* monoclinic InGaZnO$_{4}$ (IGZO) in P2/m, #10, substitutional P impurity at the O site (PO), Ga and Zn ordered in rows, charge -1, on the O site with 1 Zn at 1.98 Å and 3 In at 2.15 to 2.17 Å, atom: O with 2 Ga at 1.95 Å and 2 Zn at 2.00 to 2.07 Å, 4.2 Å from the defect: r2SCAN Bader charge of O (ground state) -1.31 e, change in the Bader charge of O (from the perfect crystal) -0.01 e